| Crystal | Space group | Theory | Result | observed |
|---|---|---|---|---|
| MgPd2Pt5 | I4/mmm | r2SCAN | plasma frequency 4.84 eV; rms Fermi velocity 3.95 ×10⁵ m/s; resistivity times mean free path 9.71 ×10⁻¹⁶ Ω m²; lowest plasma frequency 3.76 eV; highest plasma frequency 5.30 eV; resistivity times mean free path along best axis 8.38 ×10⁻¹⁶ Ω m² | - |
| MgNiF6 (magnesium nickel fluoride) | R-3m | HSE06 | calculated band gap 4.25 eV | - |
| Rb2NaGaI4 (rubidium sodium gallium iodide) | P2/m | r²SCAN+rVV10 | distance to the next valence band 0.86 eV | - |
| Ba-Rh-Au compound Ba3Rh2Au2 | C2/m | r2SCAN | sizes of spin moments (with spin-orbit coupling, Rh) 0.28 μB | - |
| Li2Mg2PdRuSn2 | P-4m2 | r2SCAN | calculated band gap with spin-orbit coupling 0.00 eV | - |
| Sr2NpHfO6 (strontium neptunium hafnium oxide) | C2/m | r²SCAN+U | electrons per atom (filled shells, Np 6d) 1.5; band centre from the valence band top (filled shells, Np 6d) -4.04 eV; electrons per atom (filled shells, Np 5f) 3.8; band centre from the valence band top (filled shells, Np 5f) -0.87 eV; electrons per atom (filled shells, Hf 5d) 1.8; band centre from the valence band top (filled shells, Hf 5d) -4.20 eV | - |
| Ba2Pd6AgSi (barium palladium silver silicide) | C2/m | r2SCAN | volume 21.9 Å³ per atom | - |
| CaCr2Cu3O12Sb2 | Pn-3 | r²SCAN+U shifted to the HSE06 gap | refractive index at long wavelengths 2.11; electronic permittivity 4.47; refractive index at 589 nm 2.18; Abbe number 21; onset of direct absorption at 1 per μm 3.34 eV; calculated onset above band gap 0.05 eV | - |
| Ag5Sb3 (silver antimonide) | Cmmm | r2SCAN | absorption of a small sphere in water (400 to 700 nm) 15 μm²/μm³; absorption of a small sphere in water (700 to 1350 nm) 3.6 μm²/μm³ | - |
| Ca-Co-Ga compound CaCo3Ga2 | P6/mmm | r2SCAN | reflectance (450 nm) 46 %; reflectance (550 nm) 52 %; reflectance (633 nm) 55 %; reflectance (650 nm) 56 % | - |
| Ni2Co(PO4)2 | P21 | r²SCAN+U | shear modulus 56.7 GPa; Young's modulus 145 GPa; Poisson ratio 0.28; density 4.31 g/cm³; hydrostatic bulk modulus 105 GPa; universal anisotropy index 0.46 | - |
| F6Hg3Se2U | C2/m | r²SCAN+rVV10 | sizes of spin moments (with spin-orbit coupling, U) 0.80 μB | - |
| ZnGaVO4 (zinc gallium vanadium oxide) | C2/m | r²SCAN+U | net moment 0.00 μB per atom | - |
| BrEuO2Sb | Cmcm | r2SCAN | site moments (Eu) 6.76 μB | - |
| Sc2Ni3Zn4 | Fmmm | r2SCAN | width of hyperbolic range 0.00 eV; mean interband ε2 from 800 to 2500 nm 48 | - |
| Ag2S3Si | Cmc21 | r2SCAN | shear modulus 14.8 GPa; Young's modulus 40.7 GPa; Poisson ratio 0.38; density 4.42 g/cm³; hydrostatic bulk modulus 54.3 GPa; universal anisotropy index 0.44 | Ag2S3Si (monoclinic, P21/c): density = 4.3988 g/cm³ (calculated from X-ray cell) |
| C15H9I2N | P-1 | r²SCAN+rVV10 | hole mass (at 3° from a) 1.3 m_e; hole mass (at 7° from [01−1]) 7.1 m_e; hole mass (at 18° from [111]) 39 m_e | - |
| MgRuF6 | R-3 | r2SCAN | hole mass (along c) 21 m_e | - |
| Mg-Rh-Ag compound Mg8RhAg2 | Immm | r2SCAN | volume 19.2 Å³ per atom | - |
| Na4CdUO6 | C2/m | r2SCAN | mean Bader charge (Na) 0.87 e; mean Bader charge (Cd) 1.24 e; mean Bader charge (U) 2.89 e; mean Bader charge (O) -1.27 e | - |
| Li2AgPtCl8 (lithium silver platinum chloride) | P-1 | r²SCAN shifted to the HSE06 gap | refractive index at 589 nm (at 49° from b) 0.00; refractive index at 589 nm (at 40° from a) 2.06; refractive index at 589 nm (at 26° from c) 2.42 | - |
| Mg-Ir-In compound Mg12IrIn6 | R-3 | r2SCAN | absorption of a small sphere in water (400 to 700 nm) 9.7 μm²/μm³; absorption of a small sphere in water (700 to 1350 nm) 2.1 μm²/μm³ | - |
| C14H10Cl4Fe2N8 | P21/c | r²SCAN+rVV10 | elastic constant (C46) 2.0 GPa | - |
| Y-Sc-Ir-Zn compound YScIrZn | F-43m | r2SCAN | elastic constant (C11) 156 GPa; elastic constant (C12) 89.0 GPa; elastic constant (C44) 35.3 GPa | - |
| NaLi2NpI6 | R3 | HSE06 | calculated least direct gap 3.54 eV | - |
| SrNb7O9 (strontium niobium oxide) | P4/mmm | r2SCAN | bulk modulus 216 GPa | - |
| CaHgGa2Cl8 | R-3 | r²SCAN+rVV10 | volume 27.1 Å³ per atom | - |
| AsPd2SbSr | I4/mmm | r2SCAN | resistivity times mean free path along worst axis 69.3 ×10⁻¹⁶ Ω m² | - |
| BiC2SnY4 | P-6m2 | r2SCAN | nearest neighbours (Y–C) 2.48 Å; nearest neighbours (Y–Sn) 3.32 Å; nearest neighbours (Y–Bi) 3.33 Å | - |
| HgIn4SnS8 (mercury indium tin sulfide) | R3m | r2SCAN | band centre from the Fermi level (filled shells, Sn 5s) -5.42 eV; electrons per atom (filled shells, Sn 5p) 1.7; electrons per atom (filled shells, S 3p) 4.7; band centre from the Fermi level (filled shells, S 3p) -3.81 eV | - |
| Ir-Pd-Pt compound IrPdPt6 | P4/mmm | r2SCAN | interband ε2 (0.5 eV) 215; interband ε2 (0.75 eV) 122; interband ε2 (1 eV) 67; interband ε2 (1.25 eV) 45; interband ε2 (1.5 eV) 34; interband ε2 (2 eV) 23 | - |
| W-Al compound WAl | P4/nmm | r2SCAN | bulk modulus 199 GPa | - |